[HSE06] KLuO₂ (P6₃/mmc), shear strain of +6.75% between the [11̄00] and [112̄0] directions: calculated band gap = 5.21 eV
[HSE06] Sc₂GeSi₂ (P4/mbm): calculated band gap = 0.00 eV